When the first intermediate in the aqueous cleavage of the Ge-O bond of Ge(OH)F2-OSiH3 (a cluster model of SiGe's oxide) by H3PO4 (3 further explicit waters, etchant at 1 mol/L, associative path; at this point: adduct) is calculated with B3LYP-D4/C-PCM, the Ge–O(leaving group) distance is 1.767 angstrom.
When the third transition state in the aqueous cleavage of the Ge-O bond of GeF3-OSi(OH)3 (a cluster model of a silicate of Ge) by OH⁻ (3 further explicit waters, etchant at 1 mol/L, associative path; at this point: Ge-O forms) is calculated with B3LYP-D4/C-PCM, the Ge–O(leaving group) distance is 1.798 angstrom, the imaginary-mode frequency ν_i (magnitude) is 79 cm-1, the length of the forming Ge–O bond is 2.703 angstrom and the angle between the forming bond and the leaving-group bond is 76 degrees.
We ran B3LYP-D4/C-PCM on the third intermediate in the aqueous cleavage of the Ge-O bond of GeF3-OSi(OH)3 (a cluster model of a silicate of Ge) by HF2⁻ (3 further explicit waters, etchant at 1 mol/L, associative path; at this point: adduct) and found that its Ge–O(leaving group) distance is 2.040 angstrom.
We ran B3LYP-D4/C-PCM on the first intermediate on the reaction profile for Ge-O bond breaking in water with HF as the etchant (GeO2 represented by the Ge(OH)3-OGe(OH)3 cluster) (2 further explicit waters, etchant at 1 mol/L, associative path; at this point: adduct) and found that its Ge–O(leaving group) distance is 1.862 angstrom, its germanium–fluorine distance in the new bond is 1.884 angstrom and its ∠(new ligand–central atom–leaving group) is 179 degrees.
When the fourth transition state in the aqueous cleavage of the Ge-O bond of Ge(GeH3)(OH)2-OGeH3 (a cluster model of germanium's native oxide) by HF (3 further explicit waters, etchant at 1 mol/L, associative path; at this point: Ge-O breaks) is calculated with B3LYP-D4/C-PCM, the Ge–O(leaving group) distance is 2.634 angstrom and the imaginary-mode frequency ν_i (magnitude) is 128 cm-1.